HfN2Ti (space group R-3m, rhombohedral) (spin-orbit: if heavy) was studied in derived from Eliashberg theory (on r²SCAN's linear response, with PBEsol's spin-orbit correction), where its Jd (clean limit) equals 143 MA/cm². Within derived from Eliashberg theory (on r²SCAN's linear response, with PBEsol's spin-orbit correction), LuScNi4B4C2 (space group P4/mmm) (spin-orbit: if heavy) is found to have a Jd (clean limit) of 227 MA/cm².